{"compound": "W3Mo2S5Se5", "space_group": "Cm", "system": "2D sheet, 1 monolayer", "method": "r2SCAN+D3(BJ)", "hole mass (harmonic mean over directions) [m_e]": 0.478}
{"compound": "hafnium germanate (HfGeO4)", "space_group": "P21212", "method": "DFT (LDA)", "theoretical widest gap near the Fermi level [eV]": 3.078, "theoretical gap between filled and empty levels [eV]": 3.078}
{"compound": "PtAgCuAl3", "space_group": "Pmm2", "system": "manganese at the copper position (MnCu), on 1 of 4 sublattice sites", "method": "DFT-PBEsol", "density of states within about 0.4 eV of the Fermi level [states/eV per atom]": 0.450, "spin polarisation near the Fermi level [%]": -11.77, "net spin moment of the cell [μB]": 2.328, "largest spin moment on one atom [μB]": 2.527}
{"compound": "Sr2N2Cl (010) surface", "space_group": "C2/c", "system": "film thickness 4.1 Å", "method": "hybrid DFT (HSE06)", "remark": "doubtful", "electron affinity [eV]": 1.4}
{"compound": "CsCl-type CoSi", "space_group": "Pm-3m", "system": "Ti substituting for Co, 6.25% Ti", "method": "DFT (LDA)", "density of states within about 0.4 eV of the Fermi level [states/eV per atom]": 0.658, "spin polarisation near the Fermi level [%]": -25.24, "net spin moment of the cell [μB]": 7.068, "largest spin moment on one atom [μB]": 0.690}
{"compound": "Hf2TaSe6", "space_group": "R-3", "system": "2D sheet, layer count 3", "method": "HSEsol", "theoretical band gap [eV]": 0.0}
{"compound": "Ba2IrO4 (100) surface", "space_group": "I4/mmm", "system": "film thickness 10.0 Å", "method": "DFT-PBEsol", "surface energy [J/m²]": 1.0}
{"compound": "Mg4In2N", "space_group": "I41/amd", "method": "SCAN+rVV10", "remark": "doubtful: it includes the strain energy of another functional's geometry", "formation energy [eV per atom]": -0.5}
{"compound": "Ti2VMo2 (0001) surface", "space_group": "R-3m", "system": "film thickness 18.0 Å", "method": "hybrid DFT (HSE06)", "density of states within about 0.2 eV of the Fermi level [states/eV per atom]": 0.826}
{"compound": "Au3Cu7 (100) surface", "space_group": "C2/m", "system": "film thickness 19.9 Å", "method": "hybrid DFT (HSE06)", "theoretical band gap [eV]": 0.0}
{"compound": "TiPt6Ga", "space_group": "P4/mmm", "method": "r2SCAN+SOC", "density of states within about 0.4 eV of the Fermi level [states/eV per atom]": 0.467}
{"compound": "TaWMo3N5", "space_group": "P3m1", "system": "neutral missing tantalum atom (VTa), 40 atoms per supercell, pure elements as reference", "method": "OFR2", "remark": "doubtful: it includes the strain energy of another functional's geometry", "formation energy [eV]": 1.6}